Computed values

| compound | space group | case | functional | remark | calculated E_gap [eV] | experimental value |
|---|---|---|---|---|---|---|
| monoclinic CaClI | C2/m, no. 12 | - | DD-RSH-CAM | - | 6.86 | - |
| cubic Ba2O6RuZn | Fm-3m, no. 225 | - | HSE06 | not the ground state; doubtful: the run may have ended in a false, metastable or unconverged electronic or spin state | 0.00 | - |
| Cs2KZrOCl5 | I4mm | - | GW (G0W0@HSE06) | - | 6.97 | - |
| orthorhombic AsIn3P3Sb | Amm2, no. 38 | at the lattice parameters of In3GaP3As | HSE06 | - | 0.00 | - |
| hexagonal HgP2 | P6_3/mmc, no. 194 | at p = 8 GPa | rVV10 | - | 0.00 | - |
| Mg3Al | Fmmm | - | r²SCAN | - | 0.00 | - |
| marcasite-type FeSe2 | - | +3% biaxial strain parallel to (010), zero out-of-plane strain | r²SCAN | - | 0.70 | unstrained FeSe2 (Pnnm): band gap 0.9 eV |
| rhombohedral AlCZr2 | R-3m, no. 166 | - | PBEsol | - | 0.00 | - |